First-principles data

| Formula | Symmetry | Method | Result |
|---|---|---|---|
| Na₃LuSi₂O₇ | P6₃/m | DFT (r2SCAN) | energy above the ground-state hull 9 meV atom⁻¹; E_coh per atom 5.72 eV per atom; density ρ 3.98 g/cm³ |
| ZrTi4S8 | R-3m | DFT (r2SCAN) | net magnetic moment μ 0.06 μB/atom |